First-principles data

Compound & Space group & Theory & Remark & Mixing energy relative to Ta$_2$O$_5$ and Nb$_2$O$_5$ in the C2/m structure [meV per atom] \\
\hline
monoclinic TaNbO$_5$ & Cm, No. 8 & WC & doubtful: it includes the strain energy of another functional's geometry & 2.216 \\